Computed values

r2SCAN gives Sr2Zn3Ga [Cm, No. 8] a mean atoms-in-molecules (AIM) charge on Sr of 1.32 e, a mean atoms-in-molecules (AIM) charge on Zn of -0.59 e and a mean atoms-in-molecules (AIM) charge on Ga of -0.85 e.

r2SCAN predicts that BaPdIn [C2/m, No. 12] has a mean atoms-in-molecules (AIM) charge on Ba of 1.21 e, a mean atoms-in-molecules (AIM) charge on Pd of -0.91 e and a mean atoms-in-molecules (AIM) charge on In of -0.31 e.

r2SCAN predicts that La2Pd3Zn4Ga [P-4m2, No. 115] has a mean atoms-in-molecules (AIM) charge on La of 1.58 e, a mean atoms-in-molecules (AIM) charge on Pd of -0.97 e, a mean atoms-in-molecules (AIM) charge on Zn of 0.00 e and a mean atoms-in-molecules (AIM) charge on Ga of -0.27 e.

r2SCAN gives TaNbGaC [P-3m1, No. 164] a mean atoms-in-molecules (AIM) charge on Ta of 1.34 e, a mean atoms-in-molecules (AIM) charge on Nb of 1.27 e, a mean atoms-in-molecules (AIM) charge on Ga of -0.68 e and a mean atoms-in-molecules (AIM) charge on C of -1.94 e.

r2SCAN predicts that CdAl4O7 [C2/c, No. 15] has a mean atoms-in-molecules (AIM) charge on Cd of 1.37 e, a mean atoms-in-molecules (AIM) charge on Al of 2.57 e and a mean atoms-in-molecules (AIM) charge on O of -1.66 e.

r2SCAN gives Rb2EuP4O12 [I-4, No. 82] a mean atoms-in-molecules (AIM) charge on Rb of 0.90 e, a mean atoms-in-molecules (AIM) charge on Eu of 1.71 e, a mean atoms-in-molecules (AIM) charge on P of 3.85 e and a mean atoms-in-molecules (AIM) charge on O of -1.57 e.

r²SCAN+rVV10 predicts that Na2ThTe3 [C2/m] has a mean atoms-in-molecules (AIM) charge on Na of 0.85 e, a mean atoms-in-molecules (AIM) charge on Th of 2.07 e and a mean atoms-in-molecules (AIM) charge on Te of -1.26 e.

r2SCAN gives Fr2RbBiF6 [P21/c] a mean atoms-in-molecules (AIM) charge on Fr of 0.93 e, a mean atoms-in-molecules (AIM) charge on Rb of 0.90 e, a mean atoms-in-molecules (AIM) charge on Bi of 2.20 e and a mean atoms-in-molecules (AIM) charge on F of -0.83 e.

r²SCAN+rVV10 predicts that CsCl-type ThTe has a mean atoms-in-molecules (AIM) charge on Th of 1.20 e and a mean atoms-in-molecules (AIM) charge on Te of -1.20 e.

r²SCAN+U+rVV10 gives V3OF11 [P2_1, No. 4] a mean atoms-in-molecules (AIM) charge on V of 2.46 e, a mean atoms-in-molecules (AIM) charge on O of -0.80 e and a mean atoms-in-molecules (AIM) charge on F of -0.60 e.

r2SCAN gives Y6Fe2Zn [Immm, No. 71] a mean atoms-in-molecules (AIM) charge on Y of 1.01 e, a mean atoms-in-molecules (AIM) charge on Fe of -1.92 e and a mean atoms-in-molecules (AIM) charge on Zn of -2.22 e.

r2SCAN predicts that ZrNi2Cu [Pmmn] has a mean atoms-in-molecules (AIM) charge on Zr of 1.58 e, a mean atoms-in-molecules (AIM) charge on Ni of -0.59 e and a mean atoms-in-molecules (AIM) charge on Cu of -0.40 e.